[hybrid DFT (HSE06)] BaTiMnP2O (#47): density of states within about 0.2 eV of the Fermi energy = 0.167 states/eV per atom, spin polarization ratio near the Fermi energy = 19.73 %, maximum local spin moment = 4.002 Bohr magnetons
[hybrid DFT (HSE06)] MgScPdCu (#216): density of states within about 0.2 eV of the Fermi energy = 0.538 states/eV per atom, average band velocity magnitude at EF = 6.899 10⁵ m/s
[DFT (PBEsol)] Sn3Si4C3 (#160), (0001) biaxial strain, ε = +3% (remark: doubtful): density of states within about 0.2 eV of the Fermi energy = 0.184 states/eV per atom, E(ε) − E(0) = 13.11 meV/atom
[hybrid DFT (HSE06)] In2AlP3 (#8): density of states within about 0.2 eV of the Fermi energy = 0.242 states/eV per atom
[HSE03] L12 TiRh3, -3% [111] uniaxial strain: density of states within about 0.2 eV of the Fermi energy = 0.643 states/eV per atom, average band velocity magnitude at EF = 5.318 10⁵ m/s, E(ε) − E(0) = 18.50 meV/atom, longitudinal stress in uniaxial tension (+) or compression (−) = -14.60 GPa
[SCAN] Ta3V2CN4 (#156): density of states within about 0.2 eV of the Fermi energy = 0.336 states/eV per atom
[DFT (PBEsol)] LaZn2HgSi (I4mm): density of states within about 0.2 eV of the Fermi energy = 0.247 states/eV per atom
[hybrid DFT (HSE06)] HfTiGe4 (Amm2), -1.2% biaxial strain in the (001) plane: density of states within about 0.2 eV of the Fermi energy = 0.255 states/eV per atom, E(ε) − E(0) = 4.138 meV/atom, mean in-plane stress (negative in compression) = -3.352 GPa
[PBEsol+SOC] CrPb3SeTe3 (R3m): density of states within about 0.2 eV of the Fermi energy = 0.424 states/eV per atom, maximum local spin moment = 3.632 Bohr magnetons, highest atom-resolved orbital moment mL in absolute value = 0.026 Bohr magnetons
[WC] ScPtPdIn (#216), -3.6% equibiaxial strain in (111), other strain components zero: density of states within about 0.2 eV of the Fermi energy = 0.456 states/eV per atom, average band velocity magnitude at EF = 6.652 10⁵ m/s
[DFT (PBEsol)] ZrNbAl4 (F-43m), -0.5% biaxial strain in the (001) plane: density of states within about 0.2 eV of the Fermi energy = 0.379 states/eV per atom, E(ε) − E(0) = 0.788 meV/atom, mean in-plane stress (negative in compression) = -1.556 GPa
[DFT-LDA] Pd2AuIn4 (#12), +4.5% [010]/[001] shear strain: density of states within about 0.2 eV of the Fermi energy = 0.400 states/eV per atom
[BLYP] Cu2Al (#225): density of states within about 0.2 eV of the Fermi energy = 0.425 states/eV per atom, average band velocity magnitude at EF = 10.40 10⁵ m/s
[hybrid DFT (HSE06)] hcp Cd, under 6 GPa (remark: doubtful: the k-mesh, or the interpolation on it, may be too coarse): density of states within about 0.2 eV of the Fermi energy = 0.260 states/eV per atom, average band velocity magnitude at EF = 12.00 10⁵ m/s
[DFT (r2SCAN)] LaCu2HgSi (#107): density of states within about 0.2 eV of the Fermi energy = 0.454 states/eV per atom
[DFT (PBEsol)] MoAu5 (#65) (remark: not the ground state): density of states within about 0.2 eV of the Fermi energy = 0.827 states/eV per atom, spin polarization ratio near the Fermi energy = -13.53 %, polycrystalline shear modulus in the Voigt-Reuss-Hill approximation = 35.38 GPa, polycrystalline Young's modulus (Hill) = 99.41 GPa, maximum local spin moment = 1.318 Bohr magnetons, Poisson's ratio (Hill) = 0.405